Computed values

cubic Li7MgCu4Ge4 in P-43m, (1 1 1) face by r²SCAN+rVV10 => surface energy 0.97 J/m2
trigonal Hf2Ti3NbC2N4 in P-3m1, (01-13) face by PBEsol => surface energy 1.96 J/m2
triclinic Y4CoSc3W4O24 in P1, (3 1 0) face, spin-unpolarized by r²SCAN+rVV10 => surface energy 1.26 J/m2
hexagonal TiSn in P63/mmc, (20-21) face by r2SCAN => surface energy 1.05 J/m2